DFT results

When TiSi2-type titanium digermanide (with a the shortest axis and c the longest) is calculated with r²SCAN + Boltzmann transport (remark: this method missed its lab check), the phonon-limited resistivity at 673 K (along a) is 31.3 μΩ cm, the phonon-limited resistivity at 673 K (along b) is 37.5 μΩ cm, the phonon-limited resistivity at 673 K (along c) is 33.1 μΩ cm and the phonon-limited resistivity at 673 K (averaged over directions) is 33.7 μΩ cm.
When substitutional Pd on the Al sublattice at an anti-phase boundary on (110) in ruthenium monoaluminide (RuAl) (space group Pm3̄m) (with a shift of 1/2[1-11], after sliding sideways from the ideal structure) is calculated with DFT-r2SCAN, the Bader charge of Pd (on the site nearest the fault plane) is -0.68 e, the distance from Pd to its nearest atom (on the site nearest the fault plane) is 2.609 Å, the distance from Pd to its nearest atom (far from the fault) is 2.604 Å and the relaxation volume (far from the fault) is 2.6 Å³.
We ran RPBE ΔSCF on r²SCAN+rVV10 geometries on an O atom (bonded to H and C) of intact adsorbed HCOOH on bare CoSi2(111), ending in a Si-Co-Si trilayer (coverage 0.91 per nm²) (remark: not checked against measurements; at best metastable, as a reacted form is lower) and found that its core-level O 1s binding-energy shift (relative to O bonded to H and C in gaseous HCOOH, after adding the adsorbate-free surface's work function) is -2.30 eV.
When the reaction Ir(acac)* + O* → Ir* + CH3C(O)2CHC(CH3)O* on Ir(211) (acac: acetylacetonate) is calculated with rev-vdW-DF2 (remark: this method missed its lab check; the barrier may be too low, as DFT didn't follow the whole path; only an estimate, as no saddle converged), the activation barrier from the separately adsorbed reactants is 1.60 eV.